{"compound": "Mg14AlSn", "space_group": "P312", "system": "neutral Mg vacancy (next to 2 Al and 10 Mg), 48-atom cell", "method": "HSEsol", "density of electronic states g(E) within roughly 0.4 eV on either side of the Fermi level [states/eV per atom]": 0.388}
{"compound": "Cu4 Ga1 Y1", "space_group": "Cmmm", "system": "neutral Cu vacancy defect (6-fold site), supercell of 36 atoms", "method": "mBEEF", "density of electronic states g(E) within roughly 0.4 eV on either side of the Fermi level [states/eV per atom]": 0.477}
{"compound": "Ga1 Ni2 Y1", "space_group": "P63/mmc", "system": "neutral Ni-on-Y antisite defect, 32-atom cell, μ_i = μ_i(pure element)", "method": "DFT-HSE06", "remark": "doubtful: it includes the strain energy of another functional's geometry", "formation energy [eV]": 3.72}
{"compound": "Ba1 In1 Pt1 Zn1", "space_group": "R3m", "system": "(11-20) face, film thickness 9.0 Å", "method": "DFT-r2SCAN", "work function φ [eV]": 3.16}
{"compound": "2H-germanium", "system": "Pb substitutional, 1 of 48 replaced", "method": "PET-OMat-S (machine-learned potential)", "energy of substitution [eV]": 0.84}
{"compound": "LaTa3O9", "space_group": "Pnma", "system": "neutral Ta-on-La antisite, 52-atom cell, from the pure elements", "method": "SevenNet-l3i5 (machine-learned potential)", "formation energy [eV]": 5.83}
{"compound": "Fe1 Pd6 W1", "space_group": "P4/mmm", "system": "neutral Pd-on-Fe antisite defect, 32-atom cell, μ_i = μ_i(pure element)", "method": "DFT-r2SCAN", "remark": "doubtful: the run may have ended in a false, metastable or unconverged electronic or spin state", "formation energy [eV]": -0.44}
{"compound": "GaAlAsSb", "space_group": "Pmm2", "system": "(100) surface, 10.5 Å film", "method": "DFT (LDA)", "remark": "doubtful: it includes the strain energy of another functional's geometry", "γ_surf [J/m²]": 0.73}